Computed values

Calculations on the elementary step *BH → *B + *H on Mo(111) with RPBE//rev-vdW-DF2 (remark: not checked against measurements) yield a reaction energy for separately adsorbed reactants and products of 0.03 eV.
Calculations on the reaction CH2CHCHC* → CHCHCHC* + H* on Rh(111) with optB88-vdW//rev-vdW-DF2 (remark: not checked against measurements) yield a reaction energy for separately adsorbed reactants and products of 0.13 eV.
With RPBE//rev-vdW-DF2, we obtain for HCO* dissociation to CO* + H* at the (0001) surface of ruthenium (remark: not checked against measurements) a reaction energy for separately adsorbed reactants and products of -1.28 eV.
Calculations on the reaction MoO(NH)(OH)Cl* → Mo(NH)(OH)Cl* + O* on Mo/N-terminated β-Mo2N(001) with RPBE//rev-vdW-DF2 (remark: this method puts whole depositions too far uphill) yield a reaction energy for separately adsorbed reactants and products of 1.05 eV.
Calculations on the reaction MoO2Br2* → MoO2Br* + Br* on Si-terminated Mo3Si(110) with optB88-vdW//rev-vdW-DF2 (remark: this method puts whole depositions too far uphill) yield a reaction energy for separately adsorbed reactants and products of 0.06 eV.
Calculations on the reaction C2H4(g) → C2H4* (addition to dangling bonds; one C atom bonds to each site) at two neighbouring top atoms (bare C and bare C) on diamond (111) face with all other surface sites capped by H atoms (0.88 nm² cell) with ωB97M-V//r2SCAN+rVV10 (remark: not checked against measurements; a structure isn't fully relaxed; its electronic state is in doubt) yield a reaction energy from separated reactants to product of -4.55 eV.
Calculations on CH$_3$CH(CH$_3$)NH(ads) → CH$_3$CH(CH$_3$)N(ads) + H(ads) on Al-terminated θ-phase CuAl$_2$(001) with optB88-vdW//rev-vdW-DF2 (remark: not checked against measurements) yield a reaction energy for separately adsorbed reactants and products of -0.30 eV.
Calculations on the reaction Ir(EtCp)(cod)* → Ir(EtCp)* + cod* on Ir(211) (cod: 1,5-cyclooctadiene) with r2SCAN+rVV10//rev-vdW-DF2 (remark: this method puts whole depositions too far uphill) yield a reaction energy for separately adsorbed reactants and products of -1.68 eV.
Calculations on TiBr$_2$* ⟶ TiBr* + Br* at the Al-terminated (110) facet of γ-phase TiAl with optB88-vdW//rev-vdW-DF2 (remark: this method puts whole depositions too far uphill) yield a reaction energy for separately adsorbed reactants and products of 0.72 eV.
With rev-vdW-DF2, we obtain for the dissociation of adsorbed Ti(CH$_3$)Cl$_2$ into adsorbed TiCl$_2$ and CH$_3$ on the Si-terminated C54 TiSi$_2$(111) surface (remark: this method puts whole depositions too far uphill; a pose that displaces a surface atom is lower) a reaction energy for separately adsorbed reactants and products of -0.49 eV.
Calculations on the reaction AlH2(EtCp)* → AlH2* + (EtCp)* on Al/Ir-terminated IrAl(110) with optB88-vdW//rev-vdW-DF2 (remark: this method puts whole depositions too far uphill; a bond is so stretched that an adsorbate may be little more than its pieces; a pose with a barely broken bond is lower) yield a reaction energy for separately adsorbed reactants and products of -0.52 eV.
With optB88-vdW//r2SCAN+rVV10, we obtain for the reaction MoO2Cl2 → MoO2Cl* + Cl* at a full inhibitor layer of diethyl sulfide (bound by Et2S → C2H5S* + C2H5*; 2.2 per nm²), less one molecule per cell, on bare TiN(100) (1.78 nm² cell) (remark: not checked against measurements) a ΔE, separated reactants → adsorbed products of -3.51 eV.
Calculations on the reaction H2O* + Br* → HBr* + OH* on W(110) with rev-vdW-DF2 (remark: not checked against measurements) yield a reaction energy for separately adsorbed reactants and products of 1.18 eV.
With RPBE//rev-vdW-DF2, we obtain for bond cleavage in adsorbed SiHCl$_2$ yielding SiCl$_2$* + H* on the Mo/Si termination of tetragonal MoSi$_2$(110) (remark: not checked against measurements) a reaction energy for separately adsorbed reactants and products of -0.07 eV.
With optB88-vdW//r2SCAN+rVV10, we obtain for the reaction [C4H9S]* + MoCl5 → Cl* + [C4H9S]MoCl4 at a full inhibitor layer of butanethiol (bound by BuSH + OH* → C4H9S* + H2O; 2.7 per nm²), less one molecule per cell, on amorphous TiO2 with 4.1 OH per nm² (1.46 nm² cell) (remark: not checked against measurements; in the adsorbed product the ligand only bridges to the surface; one patch of a glass that a learned potential made) a ΔE, separated reactants → adsorbed products of -1.38 eV.
With r2SCAN+rVV10//rev-vdW-DF2, we obtain for Zn–acac bond cleavage (Zn(acac)* → Zn* + acac*) on the Co(0001) facet (acac: acetylacetonate) (remark: this method puts whole depositions too far uphill) a reaction energy for separately adsorbed reactants and products of -0.12 eV.